Simulation summary

Formula & Case & Theory & Remark & Result \\
\hline
amorphous indium-gallium oxide (1:5 In:Ga) & Ga atom (neighbours O at 1.90, 1.91 and 1.93 Å; H at 1.54 Å; nearest metal Ga at 2.86 Å; 1.54 Å from the defect) at interstitial H (charge -1; as H on metal; nearest metals Ga at 1.5 Å, Ga at 3.0 Å, Ga at 3.0 Å, Ga at 3.2 Å and Ga at 3.3 Å) & r²SCAN & not checked against measurements; a learned potential made the glass; usually not the lowest form at this charge; without the cell's charged background, about 0.2 eV higher per unit of positive charge; with the core hole its sign may differ & initial-state gallium 1s core-electron binding energy minus its mean value in the film without defects -0.13 eV; initial-state chemical shift of the Ga 1s XPS binding energy from the same atom's defect-free value -0.68 eV \\
ZnO & point defect Rh_Zn, charge +1, spin 1, about C3v symmetry, nucleus: O with 3 Zn at 1.97 to 2.01 Å and 1 Rh at 2.04 Å, 2.04 Å from the atom with the most spin, mean of 3 alike & HSE & - & l = 1 component of the spin population in the atom's PAW sphere 0.133 electrons \\
aqueous conversion of [La(C10H12N2O8)(H2O)3]⁻ (roughly capped square antiprismatic, singlet, ligand bound by 2 amine N and 4 carboxyl O) to [La(C10H12N2O8)]⁻ (octahedral, singlet, ligand bound by 2 amine N and 4 carboxyl O) & balanced by liquid water; ligand, in any protonation state: ethylenediaminetetraacetate & LC-ωPBE-D3(BJ)/SMD//B3LYP-D4 with no outer waters & not checked against measurements & standard ΔG at 25 °C -20.4 kJ/mol \\
amorphous gallium-zinc oxide (2:1 Ga:Zn) & O atom (bonded to 2 Ga and 1 Zn; to 2 Ga and 2 Zn without the defect; 2.94 Å from the defect) at an O vacancy (charge +2; the missing O was bonded to 3 Ga; nearest metals Ga at 2.5 Å, Ga at 3.3 Å, Zn at 3.3 Å, Zn at 3.4 Å and Ga at 3.5 Å) & LAK on r2SCAN geometries & such values missed their lab check; a learned potential made the glass; includes a lasting rearrangement of the glass & ¹⁷O quadrupolar coupling constant C_Q 3.80 MHz \\